K2InTiBr6 in P-1 was studied in r2SCAN+U+rVV10, where its electron density of states mass equals 6.8 m_e, its effective density of conduction states at 300 K equals 4.5e+20 per cm³, its distance to the next conduction band of its spin equals 0.01 eV, its hole mass equals 1.5 m_e, its hole density of states mass equals 2.0 m_e and its effective density of valence states at 300 K equals 7.2e+19 per cm³.